We ran vdW-DF-cx on TiCoRhSi [#65] (under an applied pressure of 10 GPa) and found that its calculated band gap is 0.00 eV.

We ran HSE06 on Ag3Te6BrCl2 [#1] (under an applied pressure of 3 GPa) and found that its calculated band gap is 0.00 eV.

When RuCo2Ni2 [#12] is calculated with vdW-DF2, the calculated band gap is 0.00 eV.

When silica [#180] (uniaxial strain ∥ [0001]: +2.4%, transverse dimensions constant) is calculated with M05-2X, the calculated band gap is 10.60 eV. In the lab, unstrained SiO2 (amorphous, fused silica) shows a band gap of 9.0 eV (298 K).

We ran HSE06 on Al5P2AsSb2 [#160] (R3m ordered phase, 21% dissimilar pairs) and found that its calculated band gap is 0.87 eV.

We ran N12 on Ni2AuSn4 [#166] (under an applied pressure of 16 GPa) and found that its calculated band gap is 0.00 eV.

When Sr2CoN2O8 [C2/m] (at 4 GPa) is calculated with HSE06 (remark: doubtful: the step to a band edge, which was taken from another method's bands, may not hold here), the calculated band gap is 3.45 eV.

When In3AlAs4 [#166] (lattice parameters set to In3AlP4 values) is calculated with r2SCAN, the calculated band gap is 0.00 eV.

We ran BLYP on YSn2 [#191] and found that its calculated band gap is 0.00 eV.

We ran B1WC on CsCuF6 [#148] and found that its calculated band gap is 2.46 eV.

When MgTiN2 [#62] is calculated with SG4, the calculated band gap is 0.57 eV.

When V6MnRu [#123] is calculated with PBEsol, the calculated band gap is 0.00 eV.